DFT results

pristine RuAl (110) facet, surface Ru atom (bonded to H, 6 Al and 4 Ru, and to C and In of the adsorbate; 0.2 Å above the adsorbate-free surface's top heavy atom; one of 2 alike) beside intact adsorbed InMe3, at a coverage of 1.00/nm² by r2SCAN ΔSCF on r2SCAN+rVV10 geometries (remark: its lab check passed, but had no case like this; at best metastable, as a reacted form is lower) → core-level Ru 3d5/2 binding-energy shift (relative to the substrate's own line) 0.26 eV, initial-state part of the Ru 3d5/2 shift (relative to the substrate's own line) 0.37 eV, final-state (screening) part of the Ru 3d5/2 shift (relative to the substrate's own line) -0.11 eV